DFT results

According to PBE, orthorhombic Co4Pd in Cmcm, no. 63 (+1.5% [100] uniaxial strain) has a longest Co–neighbour distance in the first coordination sphere of 3.048 Å and an average lateral strain of -0.496 %.
At the PBE level, tetragonal tantalum dioxyfluoride in P4_2/mmc, no. 131 (P = 3 GPa) shows a lattice parameter along the a axis of 3.956 Å, a c lattice constant of 7.734 Å, a density ρ of 6.363 g/cm3, an avg. NN distance rNN of 1.956 Å, a shortest center-to-vertex distance in the Ta coordination polyhedron of 1.933 Å and a longest Ta–neighbour distance in the first coordination sphere of 1.978 Å.
At the HSE06@PBE level, tetragonal K2SrH2Br2 in P4/mmm, no. 123 (P = 8 GPa) shows a calculated band gap of 3.73 eV.
According to PBEsol, cubic YAl3N4 in P-43m, no. 215 has a conduction-band effective mass of 0.26 m_0.
At the PBE+U level, monoclinic SrV2GeO6 in Cc, no. 9 shows a total magnetic moment per atom of 0.40 Bohr magnetons per atom.
At the PET-OMat-S (machine-learned potential) level, Hf6TaC7 in C2/m shows a V/N of 12.3 Å³/atom.
At the PBE+D3(BJ) level, W4Se7Te in P3m1 (+2% biaxial strain in the (0001) plane) shows a V/N of 21.0 Å³/atom.
According to PET-OMAD-S (machine-learned potential), trigonal Cd2MgSe3 in P3m1, no. 156 has a C44 of 11.94 GPa, a Poisson's ratio (Voigt–Reuss–Hill average) of 0.375, an aggregate compressional wave velocity VP of 3.706 km s⁻¹, a polycrystalline transverse sound velocity of 1.659 km s⁻¹ and a Debye temperature derived from elastic moduli of 184.7 K.
At the PET-MAD-S 1.6+D3(BJ) (machine-learned potential) level, rhombohedral gallium(II) sulfide in R-3m, no. 166 (under uniaxial strain of -3% in the [1-100] direction, other dimensions fixed) shows a lowest q = 0 optical phonon frequency ν_opt (minus sign if imaginary) of 74.69 cm^-1.
At the revTPSS level, orthorhombic TiTaSiGe in Pmmm, no. 47 ((010) plane strained biaxially by -2%) shows a density of states within about 0.2 eV of the Fermi energy of 0.442 states/eV per atom.
At the r2SCAN level, monoclinic Hf5ZrN6 in P2/m, no. 10 (+0.5% [010] uniaxial strain) shows a longest N–neighbour distance in the first coordination sphere of 2.313 Å and an average lateral strain of -0.142 %.
According to LDA, AlInSb2 in P-4m2 (+1.5% uniaxial strain along [001], other dimensions held) has a lowest q = 0 optical phonon frequency ν_opt (minus sign if imaginary) of 50.00 cm^-1.
At the r2SCAN level, orthorhombic TiTaGe2Si2 in F222, no. 22 shows a lattice parameter along the a axis of 4.904 Å, a lattice constant b of 8.511 Å, a c lattice constant of 8.669 Å, a density ρ of 7.897 g/cm3, an avg. NN distance rNN of 2.572 Å and a shortest center-to-vertex distance in the Si coordination polyhedron of 2.552 Å.
According to GW (G0W0@PBE), tetragonal Mg2SnSiN4 in I-4, no. 82 has a calculated lowest direct bandgap of 3.745 eV.
At the LDA level, MgZnGe2O4 in Cm (remark: doubtful: it includes the strain energy of another functional's geometry) shows a total energy with respect to the Pm configuration with 50% unlike-atom pairs of -35.09 meV per atom.
At the rVV10 level, trigonal InScAl2N4 in P3m1, no. 156 (under biaxial strain of +2% in the (10-10) plane, other dimensions fixed) shows a mh* (harmonic average over directions) of 0.770 m_0, a strain-induced change in total energy of 11.18 meV per atom and a mean in-plane stress σ∥ (positive = tensile) of 6.592 GPa.